Simulation summary

We ran ωB97M-V//ωB97X-D3(BJ) on the polar dissociation of an isolated GaH(NH3) molecule to Ga(NH3)⁺ and H⁻ by electron impact (remark: not checked against measurements) and found that its thermochemical threshold energy at 0 K is 7.01 eV.

We ran ωB97M(2)//PBE0-D3(BJ) on the gas-phase reaction cyclo[C(CHCH3)CHCHCHCH] → cyclo[C(CCH2)CHCHCHCH] + H2 (remark: not checked against measurements) and found that its reaction enthalpy at 298 K is 177.3 kJ/mol.

We ran DFT (PBEsol) on manganese-doped ZrO2 in the polar Pca2_1 phase, Mn on 9.38% of cation sites with compensating V_O on 4.69% of O sites (cell and ions relaxed to zero stress, single Zr29Mn3O61 SQS cell, single-domain state, 1 along the long axis, 3 along P measured from the fluorite phase) (remark: not checked against measurements; a more distorted form of the stress-free polar phase is lower) and found that its piezoelectric constant e33 is -0.70 C/m², its piezoelectric constant e31 is -0.27 C/m², its piezoelectric constant e32 is -1.03 C/m², its piezoelectric constant e15 is 0.15 C/m² and its piezoelectric constant e24 is 0.82 C/m².

We ran r2SCAN meta-GGA on a vacancy of Si next to interstitial H in zinc-blende SiGe (F-43m) (an ordered alloy, in its lowest form at each charge) (remark: the spin is unsure; not checked against measurements) and found that its lowest principal value of the elastic dipole (positive if it expands the crystal) (charge -1, Fermi level at the valence band top) is -5.5 eV, its middle principal value of the elastic dipole (positive if it expands the crystal) (charge -1, Fermi level at the valence band top) is -5.5 eV and its highest principal value of the elastic dipole (positive if it expands the crystal) (charge -1, Fermi level at the valence band top) is 1.4 eV.

When Ti(HF)(NH)F3 adsorbed on the N/Ti-terminated TiN(100) surface is calculated with rev-vdW-DF2 (remark: some starts fell apart, so it may be short-lived), the net Bader charge on the adsorbate is -1.11 e, the work function change on adsorption (one adsorbate per 1.07 nm²) is 0.82 eV and the highest harmonic wavenumber of the adsorbate is 3427 cm-1.

We ran r²SCAN+rVV10 on tetrakis(dimethylamido)hafnium adsorbed on a full inhibitor layer of butanal (bound by butanal → C4H8O*; 0.9 per nm²) on amorphous Si3N4 with surface densities of 4.3 NH2 and 4.3 NH per nm² (1.16 nm² supercell) (remark: one patch of a glass that a learned potential made; the slab has a lower form) and found that its shortest distance from the molecule's N to the surface's H is 1.98 Å, its shortest distance from the molecule's Hf to the surface's N is 2.42 Å, its height of the precursor's Hf above the undisturbed layer's top heavy atom is -2.6 Å and its net Bader charge of the adsorbed molecule is -0.05 e.

When the aqueous conversion of [Ni(SO4)2(H2O)4]²⁻ (octahedral, triplet, ligand bound by 2 sulfuryl O) to [Ni(SO4)2(H2O)3]²⁻ (octahedral, triplet, ligand bound by 3 sulfuryl O) (balanced by liquid water; ligand, in any protonation state: sulfate) is calculated with PBE0-D3(BJ)/SMD//B3LYP-D4 with no outer waters (remark: not checked against measurements), the standard Gibbs energy change at 25 °C is 12.1 kJ/mol.

We ran DFT-LDA on w-GaN:B with B at 8.33% of cation sites ((0001) film under -2% biaxial strain, one quasirandom Ga44B4N48 supercell, lowest of the unconstrained polarization-reversal paths found, 48 f.u. reversed) (remark: not checked against measurements) and found that its switching barrier is 130.2 meV per formula unit.

We ran ωB97X-D3(BJ) on gaseous AlPhCl (name: chloro(phenyl)aluminium) and found that its Al-C distance (center to ligand) is 1.952 Å, its Al-Cl distance is 2.117 Å and its C-Al-Cl angle is 115 degrees.

We ran r²SCAN+rVV10//rev-vdW-DF2 on the elementary step *MoO → *Mo + *O on Mo(321) (remark: the same calculation in rev-vdW-DF2 missed its lab check) and found that its activation barrier from the adsorbed reactant is 0.62 eV.

When the polar dissociation of an isolated AlFI molecule to AlI⁺ and F⁻ by electron impact is calculated with ωB97M-V//ωB97X-D3(BJ) (remark: not checked against measurements), the thermochemical threshold energy at 0 K is 9.97 eV.

We ran r²SCAN ΔSCF on r²SCAN+rVV10 geometries on an Al atom (in C2H6Al; bonded to 2 C, and to 2 O of the surface) of reacted AlMe3 (split into C2H6Al (on O) and CH3 (on Al)) on amorphous Al2O3 with 7.2 OH per nm² (coverage 0.90 per nm²) (remark: its lab check passed, but had no case like this; one small patch, and a learned potential made the glass; the surface is metastable, as it has a lower form; other products may be lower) and found that its core-level Al 2p3/2 binding-energy shift (relative to the substrate's own line) is -0.85 eV, its initial-state part of the Al 2p3/2 shift (relative to the substrate's own line) is -0.93 eV and its final-state (screening) part of the Al 2p3/2 shift (relative to the substrate's own line) is 0.08 eV.